GGA-PBEsol gives a (100)-cut slab of AuCu$_{2}$Zn (thickness ≈ 8 Å, Hg substituted for the outermost Au) a mean NN distance of 2.598 Å, an out-of-plane distance between the outermost atoms of 6.174 Å and a nearest-neighbour distance from a substitution site to the rest of the slab of 2.709 Å.
GGA-PBEsol gives the (100) surface of Mn5Fe2 [C2/c] (10.7 Å film) (remark: doubtful) a mean NN distance of 2.354 Å, a slab thickness between the outermost nuclei of 9.970 Å and a min. internuclear distance of 2.340 Å.
GGA-PBEsol gives the (110) face of tetragonal CrFe$_{2}$Al [P4/mmm] (3.9 Å thin film) (remark: doubtful) a mean NN distance of 2.368 Å, a slab thickness between the outermost nuclei of 2.522 Å and a min. internuclear distance of 2.310 Å.
HSE06+D3 gives a 2D sheet of monoclinic Zr$_{2}$Se$_{3}$Te [Cm] (2-layer stack) a mean NN distance of 2.714 Å, an out-of-plane distance between the outermost atoms of 9.932 Å and an average interlayer spacing of 6.534 Å.
HSE06+D3 gives a sheet of VPO5 [P4/nmm] (2 layers) a mean NN distance of 1.536 Å, an out-of-plane distance between the outermost atoms of 6.557 Å and an average interlayer spacing of 4.461 Å.
r²SCAN predicts that the (11-20) surface of Nb4NiInC2 [P-6m2] (6.2 Å film) has a mean NN distance of 2.232 Å, a slab thickness between the outermost nuclei of 4.712 Å and a min. internuclear distance of 2.048 Å.
r²SCAN predicts that the (110) face of monoclinic Pd$_{7}$Al$_{3}$ [C2/m] (7.7 Å thin film) has a mean NN distance of 2.492 Å, a slab thickness between the outermost nuclei of 6.723 Å and a min. internuclear distance of 2.423 Å.
r²SCAN gives the (001) face of orthorhombic CrRh$_{2}$ [Cmcm] (10.5 Å thin film) a mean NN distance of 2.535 Å, a slab thickness between the outermost nuclei of 8.586 Å and a min. internuclear distance of 2.466 Å.
GGA-PBEsol gives the (100) surface of MgAg2GeSe4 [I-4] (14.8 Å film) a mean NN distance of 2.440 Å, a slab thickness between the outermost nuclei of 14.82 Å and a min. internuclear distance of 2.287 Å.
HSE gives the (100) face of orthorhombic Al$_{5}$P$_{2}$AsSb$_{2}$ [Imm2] (4.1 Å thin film) a mean NN distance of 2.381 Å, a slab thickness between the outermost nuclei of 3.361 Å and a min. internuclear distance of 2.286 Å.
GGA-PBEsol gives a (001)-cut slab of LaZn$_{2}$In (~8 Å thick, indexed on the ordered crystal's axes, outermost In replaced by Cd) a mean NN distance of 2.768 Å, an out-of-plane distance between the outermost atoms of 5.193 Å and a nearest-neighbour distance from a substitution site to the rest of the slab of 2.798 Å.
GGA-PBEsol predicts that a (100) film of Ba2Ag (about 12 Å thick, with Zn for the outermost Ag) has a mean NN distance of 3.382 Å, an out-of-plane distance between the outermost atoms of 10.14 Å and a nearest-neighbour distance from a substitution site to the rest of the slab of 3.344 Å.
r²SCAN predicts that the (10$\bar{1}$0) face of rhombohedral BaMgAu$_{2}$ [R$\bar{3}$m] (8.1 Å thin film) has a mean NN distance of 2.862 Å, a slab thickness between the outermost nuclei of 6.878 Å and a min. internuclear distance of 2.667 Å.
r²SCAN gives the (0001) face of trigonal Fe$_{7}$Co$_{2}$ [P$\bar{3}$m1] (7.3 Å thin film) a mean NN distance of 2.369 Å, a slab thickness between the outermost nuclei of 6.345 Å and a min. internuclear distance of 2.348 Å.
GGA-PBEsol predicts that a (100) film of ZrPd2Al5 (about 10 Å thick (on the ordered crystal's own axes), with In for the outermost Al) has a mean NN distance of 2.614 Å, an out-of-plane distance between the outermost atoms of 9.198 Å and a nearest-neighbour distance from a substitution site to the rest of the slab of 2.642 Å.
HSE gives the (110) face of monoclinic Ba$_{3}$Sc$_{2}$Bi$_{4}$ [C2/m] (13.8 Å thin film) a mean NN distance of 3.045 Å, a slab thickness between the outermost nuclei of 12.81 Å and a min. internuclear distance of 2.729 Å.
r²SCAN predicts that the (10$\bar{1}$1) face of rhombohedral Ta$_{3}$C$_{2}$ [R$\bar{3}$c] (6.7 Å thin film) has a mean NN distance of 2.108 Å, a slab thickness between the outermost nuclei of 5.627 Å and a min. internuclear distance of 2.033 Å.
r²SCAN gives the (10$\bar{1}$0) face of hexagonal MgCu$_{2}$ [P6$_{3}$/mmc] (12.8 Å thin film) a mean NN distance of 2.546 Å, a slab thickness between the outermost nuclei of 11.28 Å and a min. internuclear distance of 2.376 Å.
r²SCAN predicts that the (100) face of tetragonal BaZn$_{2}$Si$_{2}$ [I4/mmm] (6.7 Å thin film) has a mean NN distance of 2.654 Å, a slab thickness between the outermost nuclei of 4.607 Å and a min. internuclear distance of 2.409 Å.
r²SCAN predicts that the (110) face of tetragonal Fr$_{4}$HfTe$_{4}$ [I$\bar{4}$2m] (5.5 Å thin film) has a mean NN distance of 3.245 Å, a slab thickness between the outermost nuclei of 4.691 Å and a min. internuclear distance of 2.719 Å.
GGA-PBEsol gives the (101) face of tetragonal copper(II) sulfate (CuSO$_{4}$) [P$\bar{4}$2c] (3.9 Å thin film) a mean NN distance of 1.562 Å, a slab thickness between the outermost nuclei of 2.096 Å and a min. internuclear distance of 1.481 Å.
r²SCAN predicts that the (10$\bar{1}$0) face of rhombohedral MgCu$_{5}$ [R32] (7.8 Å thin film) has a mean NN distance of 2.460 Å, a slab thickness between the outermost nuclei of 7.089 Å and a min. internuclear distance of 2.368 Å.
r²SCAN predicts that the (100) face of tetragonal Zr$_{2}$TiGa$_{2}$ [P4/mbm] (10.5 Å thin film) has a mean NN distance of 2.677 Å, a slab thickness between the outermost nuclei of 9.155 Å and a min. internuclear distance of 2.518 Å.
HSE predicts that the (11$\bar{2}$0) face of trigonal LaCu$_{2}$InO$_{4}$ [P$\bar{3}$m1] (5.4 Å thin film) has a mean NN distance of 1.905 Å, a slab thickness between the outermost nuclei of 3.734 Å and a min. internuclear distance of 1.792 Å.